| Crystal | System | Functional | Remark | Result |
|---|---|---|---|---|
| silicon dangling bond with two N neighbors and one O neighbor, near the interface between Si(001) and Si2N2O | 3.4 Å into the amorphous Si2N2O from interface 2, total charge 0, reaction: Si• + HF → Si-F + H | LC-ωPBE | one path at one site in one model; the released atom ends up bonded, not free; an end point may not be fully relaxed; the path dips below its start; the reactants have a lower arrangement; not checked against measurements | formation energy of the initial state from the neutral dangling bond and gas-phase HF 0.32 eV |
| Si(001)/SiO2 interface, model 2 | Si dangling bond (backed by three Si, a model of the Pb1 centre) near the interface, 1.1 Å into the Si from interface 2, total charge 0, reaction: Si• + HF → Si-F + H | r2SCAN+rVV10 | one path at one site in one model; the released atom ends up bonded, not free; an end point may not be fully relaxed; not checked against measurements | formation energy of the initial state from the neutral dangling bond and gas-phase HF -0.32 eV; apparent reaction barrier measured from the isolated neutral dangling bond and gaseous HF 0.97 eV |